| Compound | Space group | Functional | Photon energy at which the direct absorption coefficient reaches 1 μm⁻¹ [eV] | Calculated optical absorption onset relative to E_g [eV] | Photon energy at which the direct absorption coefficient reaches 10 μm⁻¹ [eV] | Linear absorption coefficient (direct transitions, 589 nm) [per μm] | Theoretical maximum power conversion efficiency of a 0.5 μm thick solar cell from direct absorption [%] |
|---|---|---|---|---|---|---|---|
| PbFe2(P2O7)2 | P-1 | r2SCAN+U shifted to the HSE06 gap | 3.86 | 0.13 | 4.04 | 0.00 | 0.2 |
| LiAgZnF6 | P4_2nm | r2SCAN shifted to the HSE06 gap | 2.77 | 0.02 | 2.82 | 0.00 | 6.8 |